At the HSEsol level, Os on Ga's site in wurtzite GaN (P63mc) (in its lowest form at each charge) (remark: not checked against measurements) shows a minimum principal component of the elastic dipole tensor, charge state +1, Fermi level at the valence band maximum (positive for expansion) of 0.8 eV, a median eigenvalue of P_ij for q = +1 and E_F = E_v (positive = lattice expansion) of 6.6 eV and a largest principal elastic dipole component, q = +1, Fermi level referenced to and set at the VBM (positive sign for lattice dilation) of 6.6 eV. According to HSE06, hafnium replacing gallium in zinc blende GaAs (F4̄3m) (charge 0, spin 1/2, about D2 symmetry, nucleus: Ga with 4 As at 2.44 to 2.46 Å, 4.06 Å from the atom with the most spin, mean of 4 alike) (remark: the isotropic part lacks core polarization) has a ⁶⁹Ga principal hyperfine coupling constant (smallest in magnitude) of 14.9 MHz, an intermediate-magnitude principal value of the ⁶⁹Ga hyperfine tensor of 15.3 MHz and a ⁶⁹Ga principal hyperfine coupling constant (largest in magnitude) of 16.0 MHz. At the LAK + Landauer transport level, molybdenum at the symmetric [11̄0] tilt boundary Σ3 (112) of fcc rhodium (substitutional at Rh site, 5.65 solute atoms/nm²) (remark: the same calculation in r2SCAN missed its lab check on pure metals' clean boundaries; the solute hardly binds there; the solute's site lies off the boundary plane; may not be converged) shows a ΔRA relative to the clean boundary of 0.167 fΩ m², a specific resistance of 0.514 fΩ m², an average reflection probability R of 54.5 % and an area-normalized Landauer conductance of 1.061 ×10¹⁵ S/m². At the G0W0@ωB97X-D3(BJ)//ωB97X-D3(BJ) level, gaseous Fe(CO)3(thf) (name: tricarbonyl(tetrahydrofuran)iron) (remark: not checked against measurements) shows an ionization energy of occupied level 19, counted from the highest, degenerate levels grouped of 16.7 eV, an ionization energy of occupied level 20, counted from the highest, degenerate levels grouped of 17.9 eV, an ionization energy of occupied level 21, counted from the highest, degenerate levels grouped of 17.9 eV, an ionization energy of occupied level 22, counted from the highest, degenerate levels grouped of 18.1 eV, an ionization energy of occupied level 23, counted from the highest, degenerate levels grouped of 18.4 eV and an ionization energy of occupied level 24, counted from the highest, degenerate levels grouped of 20.7 eV. According to HSE06, Tc on Ga's site in beta-Ga2O3 (C2/m) (charge +2, spin 1, on the Ga site with 6 O at a mean 2.00 Å, about C1 symmetry, nucleus: Ga with 4 O at 1.81 to 1.91 Å, 3.41 Å from the atom with the most spin) has a ⁶⁹Ga quadrupolar coupling constant C_Q of 31.8 MHz, an EFG asymmetry parameter η of 0.82, a N↑ − N↓ in the atom's Voronoi cell of 0.005 electrons, an atomic s spin population ρ_s (PAW sphere) of 0.001 electrons, a p-orbital spin population in the atom's PAW sphere of 0.004 electrons and a d-orbital spin population in the atom's PAW sphere of 0.001 electrons. According to HSE06 ΔSCF on r²SCAN+rVV10 geometries, a C atom (in a molecule with no bond to the surface; bonded to 3 H and C; C-C 1.52 Å) of intact adsorbed Zr(NEtMe)4 on low-cristobalite SiO₂ (101) facet terminated by single silanols at 4.9/nm² (adsorption density 0.61 nm⁻²) (remark: not checked against measurements; at best metastable, as a reacted form is lower) has a C 1s chemical shift with respect to C bonded to 3 H and C in TEMAZ vapor of 0.39 eV. At the HSE06 at r²SCAN's lattice level, Mg on In's site next to O on P's site in zinc-blende InP (F-43m) (charge 0, C3v symmetry, local vibrational mode: the highest of 4, shared by the defect's Mg and O) (remark: may lie within the host's longitudinal optical band) shows a harmonic frequency calculated in the 64-atom host supercell with one k-point of 358 1/cm. According to G0W0@ωB97X-D3(BJ)//ωB97X-D3(BJ), gaseous B2(OH)4 (name: tetrahydroxydiboron) has an ionization energy of occupied level 1, counted from the highest, degenerate levels grouped of 11.2 eV, an ionization energy of occupied level 2, counted from the highest, degenerate levels grouped of 12.3 eV, an ionization energy of occupied level 3, counted from the highest, degenerate levels grouped of 13.8 eV, an ionization energy of occupied level 4, counted from the highest, degenerate levels grouped of 13.9 eV, an ionization energy of occupied level 5, counted from the highest, degenerate levels grouped of 14.4 eV and an ionization energy of occupied level 6, counted from the highest, degenerate levels grouped of 14.6 eV. According to r2SCAN, a phosphorus interstitial defect in Mo3 Si1 (Pm3̄n) (a further low-energy site, P surrounded by 1 Si and 5 Mo, offset 1.42 Å from the closest undisplaced Si position) (remark: not checked against measurements) has an energy above the r2SCAN most stable configuration, P neighboured by 1 Si and 3 Mo with host Si shifted from its lattice positions, ZPE not included of 0.01 eV. According to HISS, a pair made of magnesium replacing silicon and antisite silicon on the nitrogen sublattice in β-Si₃N₄ (P6₃/m) (3-fold Si-coordinated N site, mean distance 1.73 Å, total magnetic moment 0 μB for q = +1 and 1 μB for q = 0) (remark: from an extrapolated curve; such barriers missed their lab check, and real ones can be far lower) has a ΔE_b for electron capture, q = +1 (classical, from potential energy curves along the configuration coordinate) of 1.29 eV. According to optB88-vdW//rev-vdW-DF2, the reaction H₂* → 2 H* on Co/Si-terminated CoSi(100) precovered with 8.5 Cl per nm² (lateral cell area: 1.17 nm²) (remark: the same calculation in rev-vdW-DF2 missed its lab check on clean surfaces' barriers; the surface itself rearranges; any barrier to entering the layer is left out) has a transition-state energy referenced to the vapour-phase reactant of 0.28 eV. At the ωB97M-V/SMD//B3LYP-D4 with no outer waters level, aqueous [La(NO3)(OH)(H2O)6]⁺ (distorted dodecahedral, singlet, ligand bound by 1 O; ligand, in any protonation state: nitrate) shows a highest occupied molecular orbital (HOMO) energy of -10.274 eV, a lowest unoccupied MO energy (orbital may be spatially diffuse) of 0.361 eV, a solvation energy ΔE_solv in implicit solvent of -491.3 kJ/mol and a dipole moment in the center-of-mass frame of 20.55 D.